Computed values

Co₄IrTi (F4̄3m, cubic), uniaxial [001] strain of +2.4% by WC -> magnetization M 0.97 μ_B/atom
GaNiKF₆ (P312, trigonal), moments aligned ↑↑↓ by HSEsol -> magnetization M 0.07 μ_B/atom
C14H24N2NiO15P4 (C2/c) by DD-r²SCANH -> magnetization M 0.03 μ_B/atom
Ni₃Eu₂Ca₂B₅ (C2/m, monoclinic) by PBE+U -> magnetization M 1.13 μ_B/atom
CoW₅ (Cmmm, orthorhombic) by HSE12 -> magnetization M 0.42 μ_B/atom
ZrVCrN₃ (P3m1, trigonal) by DFT (LDA) -> magnetization M 0.32 μ_B/atom
Co₃AsO₈ (R3̄m, rhombohedral), at a pressure of 20 GPa by r²SCAN-L -> magnetization M 0.17 μ_B/atom
Zr₂Mn₂CSi₂ (I4/mmm, tetragonal) by DFT-PBEsol -> magnetization M 0.26 μ_B/atom